Q: What does r²SCAN+D3(BJ) give for Zn6Te5S (Cm)?
A: The calculated direct gap Eg,dir is 1.310 eV.

Q: What does SCAN give for Al2AsSb (P3m1) (P = 0.5 GPa)?
A: The calculated direct gap Eg,dir is 0.695 eV.

Task: estimate the TPSSh result for wurtzite GaAs (P6_3mc) ((11-20)-plane biaxial strain: -1.5%).
Answer: calculated direct gap Eg,dir 1.174 eV, total energy per atom referenced to zero strain 5.488 meV atom⁻¹ and mean biaxial stress (tension positive) -2.408 GPa
Measurements on unstrained GaAs (F-43m) find a band gap of 1.42 eV (300 K, bulk).

Q: What does HSE12 give for Mg2PbSiSb4 (I-4) ((001) in-plane biaxial strain of +1.6%, no out-of-plane cell relaxation)?
A: The calculated direct gap Eg,dir is 0.930 eV, the total energy per atom referenced to zero strain is 4.845 meV atom⁻¹ and the mean biaxial stress (tension positive) is 1.434 GPa.

Q: What does HSE06 give for rubidium potassium sulfide (RbK3S2) (P-4m2) (in the unit cell of CsK3S2)?
A: The calculated direct gap Eg,dir is 3.061 eV.

Q: What does HSE06 give for tantalum tungsten oxide (Ta2WO8) (Cm) ((001)-plane biaxial strain: +1.5%)?
A: The calculated direct gap Eg,dir is 3.349 eV, the total energy per atom referenced to zero strain is 10.23 meV atom⁻¹ and the mean biaxial stress (tension positive) is 7.844 GPa.

Q: What does PBEsol give for barium tantalum oxide (Ba5Ta4O15) (P-3m1) ((0001)-plane biaxial strain: +3%)?
A: The calculated direct gap Eg,dir is 2.918 eV.

Task: estimate the LDA result for Mg2LiGaS4 (I-42m).
Answer: calculated direct gap Eg,dir 3.181 eV

Task: estimate the HSE06 result for InAlPSb (Pmm2).
Answer: calculated direct gap Eg,dir 0.938 eV

Q: What does HSE06 give for Li3PTeSe3 (Cm)?
A: The calculated direct gap Eg,dir is 2.599 eV.

Task: estimate the HSE06 result for rutile PbO2 ((100)-plane biaxial strain: -1.2%).
Answer: calculated direct gap Eg,dir 0.727 eV, total energy per atom referenced to zero strain 1.998 meV atom⁻¹ and mean biaxial stress (tension positive) -2.062 GPa

Task: estimate the HSE06 result for ZnCd2Al2S6 (P1) (on the lattice of ZnCd2Al2Se6).
Answer: calculated direct gap Eg,dir 2.807 eV